monoclinic Hf6CoNi3Si6 [Cm], (001) in-plane biaxial strain of +0.75% | PW91 | density of states within about 0.4 eV of the Fermi energy 0.525 states/eV per atom
monoclinic Hf3ZrN2 [Cc] | GGA-PBE | density of states within about 0.4 eV of the Fermi energy 0.437 states/eV per atom | ΔE vs. Amm2 order -0.184 meV/atom
Mn2AgAl [P4/mmm], spins alternating (110) planes | GGA-PBEsol | density of states within about 0.4 eV of the Fermi energy 1.091 states/eV per atom | maximum local spin moment 3.053 μ_B | E − EFM (FM-initialized reference) 93.35 meV per Mn atom
monoclinic Ta8Nb2C5 [C2/m] | r2SCAN+rVV10 (remark: doubtful: the average over energy may be far from the value at the Fermi level itself, and can even change the other way) | density of states within about 0.4 eV of the Fermi energy 0.262 states/eV per atom
rhombohedral Mg2LaPd9 [R-3m] | GGA-PBEsol | density of states within about 0.4 eV of the Fermi energy 0.648 states/eV per atom
tetragonal Ti7C3N4 [I4mm], (001) biaxial strain, ε∥ = +3%, ε⊥ = 0 | GGA-PBEsol | density of states within about 0.4 eV of the Fermi energy 0.345 states/eV per atom | strain energy 34.74 meV/atom | half-trace of the in-plane stress tensor (compression negative) 18.07 GPa
trigonal TaWN2 [P3m1], in the unit cell of MoWN2 | GGA-PBE | density of states within about 0.4 eV of the Fermi energy 0.363 states/eV per atom
trigonal PtNi7Si4 [P-3m1], external pressure of 5 GPa | MS2 | density of states within about 0.4 eV of the Fermi energy 0.456 states/eV per atom
orthorhombic NbW3Te8 [Pmm2] | LDA | density of states within about 0.4 eV of the Fermi energy 0.380 states/eV per atom
monoclinic Zr3WGe3Si5 [P2], strained +2.25% in shear between [010] and [100] | revTPSS | density of states within about 0.4 eV of the Fermi energy 0.283 states/eV per atom
cubic Ru2CoSn [Fm-3m] | GGA-PBEsol | density of states within about 0.4 eV of the Fermi energy 1.350 states/eV per atom | electron spin polarization in an energy window around EF -23.11 % | maximum local spin moment 1.856 μ_B
orthorhombic iron digermanide (FeGe2) [Fmmm], external pressure of 20 GPa | RPBE | density of states within about 0.4 eV of the Fermi energy 0.431 states/eV per atom | maximum local spin moment 1.052 μ_B; vs experiment: FeGe2 (I4/mcm) at ambient pressure: ordered moment 1 μB (for Fe, 4.2 K, approximate)
W2Ta2Ge3Si5 [Pm] | MS2 | density of states within about 0.4 eV of the Fermi energy 0.247 states/eV per atom
cubic platinum dibismuthide (PtBi2) [Pa-3], in the unit cell of PtSb2 | GGA-PBE | density of states within about 0.4 eV of the Fermi energy 0.297 states/eV per atom
trigonal V2S2SeTe [P3m1] | r²SCAN | density of states within about 0.4 eV of the Fermi energy 0.338 states/eV per atom | electron spin polarization in an energy window around EF -30.77 % | maximum local spin moment 0.999 μ_B
VO2 [I4/mmm], +1% biaxial strain in the (100) plane | r²SCAN | density of states within about 0.4 eV of the Fermi energy 0.314 states/eV per atom | electron spin polarization in an energy window around EF 97.73 % | maximum local spin moment 1.050 μ_B | strain energy 0.505 meV/atom | half-trace of the in-plane stress tensor (compression negative) 0.294 GPa